Calculated properties

amorphous SiO$_2$ surface carrying 4.1 × 10¹⁴ OH/cm², band of the O-H stretch of weakly hydrogen-bonded OH bonded to Si (the higher in wavenumber of 2 such; one mode per cell) at the reacting site before the step O-H* + O-MoCl4* → (O)2MoCl3* + HCl (earlier: MoCl5 binds at O-H and loses Cl as HCl), in-plane cell area of 1.5 nm² by r²SCAN+rVV10 (remark: one small patch, and a learned potential made the glass) → mean length of the stretching bonds 0.964 Å, Cartesian force constant between the bond's two atoms (along the bond) 47.9 eV/Å², hydrogen-bond length from H to Cl 2.46 Å
H-terminated Si(100)-(2×1) (one H per dimer atom), band of the antisymmetric C-H stretch of CH3 bonded to N (the lower in wavenumber of 2 such; 5 modes per cell) at the reacting site after the step Si-H* + HfCp(NMe2)3 → Si-Hf(C5H5)(NMe2)2* + HNMe2, in-plane cell area of 1.2 nm² by rev-vdW-DF2 (remark: the product may have lower forms) → mean length of the stretching bonds 1.110 Å